DFT results

formula; space group; method; result
rhombohedral HfZr3Ti4N8; R3m; r²SCAN; density of states within about 0.4 eV of the Fermi level 0.375 states/eV per atom
tetragonal ordered W0.5Mo2.5Al; P-4m2; HSE06; density of states within about 0.4 eV of the Fermi level 0.358 states/eV per atom
6R-TaSe2; -; SOGGA; density of states within about 0.4 eV of the Fermi level 0.547 states/eV per atom
monoclinic In4Ga2SbP5; C2/m; HSE06; "density of states within about 0.4 eV of the Fermi level 0.345 states/eV per atom; energy of mixing from In2GaSb3 and In2GaP3 in the C2/m structure 7.476 meV/atom"